Crystal & Case & Method & Remark & Result \\
\hline
Ru(0001) with hcp-site O at one-quarter-monolayer coverage in a (2×2) arrangement & gain peak (mostly the antisymmetric deformation of CH3 bonded to Pt) in the infrared difference spectrum (after less before, reacting groups only, field normal to the surface, 20 cm-1 line width) of the step Pt(MeCp)Me3 → Pt(MeCp)Me2* + Me*, A_cell = 1.0 nm² & r2SCAN+rVV10 & not checked against measurements; the product may have lower forms & infrared intensity gained (per cell, as that of one line of the same height) 2.5 km/mol \\
amorphous In-Ga-Zn-O (In:Ga:Zn = 1:4:1) & O atom (bonded to 3 Ga at 1.81 to 1.93 Å), sample 8, generated by quenching, no defect introduced & HSE06 on r2SCAN geometries & such values missed their lab check; a learned potential made the glass & quadrupole coupling C_Q of ¹⁷O 5.07 MHz \\
amorphous In-Ga-Zn-O (In:Ga:Zn = 1:1:4) & Ga atom (with a share of the trapped electrons; neighbours O at 1.81, 1.84 and 1.87 Å; nearest metal In at 2.65 Å; 2.96 Å from the defect) at interstitial H (charge -1; as a hydroxyl; nearest metals Zn at 2.5 Å, Zn at 2.7 Å, Zn at 2.8 Å, Zn at 2.8 Å and Ga at 3.0 Å) & DFT-r2SCAN & a learned potential made the glass; metals trap two of the electrons, and in HSE06 such forms are almost never as stable as charge +1 & gain of s electrons in the atom's sphere (relative to the same atom without the defect) 0.05 \\
bare RuAl(110) & ordered monolayer of the thiol C11H25NS (R-SH → RS* + ½ H2, R = 11-aminoundecyl), 3.19 molecules per nm², 2 per cell & optB88-vdW on rev-vdW-DF2 geometries & not checked against measurements; r2SCAN+rVV10's magnetism here may be an artefact & reaction energy per molecule (from the uncoated surface and the gas, negative if favourable) -3.35 eV \\
Zn-site-doped ZnSe (F-43m) with 3.4×10²⁰ Na atoms per cm³ (1.56% of that sublattice) & periodically repeated neutral dopants, lattice constants fixed at the undoped r2SCAN values, no SOC & TASK on r2SCAN geometries & not checked against measurements & Fermi level below the valence band edge 0.081 eV; Fermi level below the conduction band edge 2.886 eV \\
Si2N2O in non-crystalline form & reaction Si-N + CH3OH → Si-OCH3 + H-N of one molecule with one Si-N bond, at one Si–N bond (1.72 Å) chosen for its low-lying transition state, where the attacked Si has 1 O and 3 N neighbors and the leaving N has 3 Si, at 87° and 122° to the bond & r2SCAN on r2SCAN+rVV10 geometries & not checked against measurements; a learned potential made the glass & energy of the molecule beside the bond before it reacts (relative to the free gas and the empty glass) 0.37 eV \\
bare (101)-oriented anatase TiO2 substrate & ordered monolayer of the carboxylic acid C7HF5O2 (R-COOH → RCOO* + H*, R = pentafluorophenyl, H* on a surface anion), areal density 2.58 nm⁻², 1-molecule supercell & rev-vdW-DF2 & this kind of calculation missed its lab check; such tilts were far too large & tilt of the tails from the surface normal 53 degrees \\
an O vacancy with added F near the interface of SiO2 on the polar faces of 4H-SiC (model 3) & 0.8 Å into the amorphous SiO2 from interface 1, the Si face, (0001), of 4H-SiC against SiO2 & DFT-HSE06 & one site in one model; the carrier is trapped on other atoms nearby; the passivant doesn't stay bonded at the defect; not checked against measurements & binding energy (positive if bound) relative to a free F atom (charge -1 before and after) 5.54 eV \\
amorphous In-Ga-Zn-O (In:Ga:Zn = 3:1:2) & O atom (neighbours Ga at 1.89 Å (which has 4 O), Zn at 2.06 Å (6 O), Ga at 2.12 Å (5 O), In at 2.14 Å (5 O)), quenched, defect-free, sample ID 6, 1 eV broadening applied, energy calibrant: measured ZnO peak & r2SCAN with a full core hole & not checked against measurements; a learned potential made the glass & peak cross-section of the O K-edge absorption (1st of 3 peaks) 1.06 Mb; peak cross-section of the O K-edge absorption (2nd of 3 peaks) 0.91 Mb; peak cross-section of the O K-edge absorption (3rd of 3 peaks) 0.39 Mb \\
Mo(CO)6 adsorbed on hydroxylated β-Ga2O3(010), with 5.8 terminal OH and 5.8 bridging OH per nm² & coverage 0.73 per nm², intact & r2SCAN+rVV10 & - & net Bader charge on the adsorbate -0.01 e; vacuum level shift on adsorption 0.01 eV \\
an extra Rh atom in amorphous ZrSiO4 & charge -1, Fermi level at mid-gap, mean over cells' lowest sites & HSE06 on r2SCAN geometries & not checked against measurements; a learned potential made the glass & solution energy (against a free Rh atom) -0.82 eV \\
an O vacancy in amorphous In-Ga-Zn oxide (In:Ga:Zn = 3:2:1) & 174-atom sample no. 3 & HISS + transition-state theory with r2SCAN prefactors & a learned potential made the glass; not checked against measurements; corrected for the glass's own relaxation & log10 of the diffusivity's Arrhenius prefactor in cm²/s (charge +2, 100 to 400 °C) -1.7 \\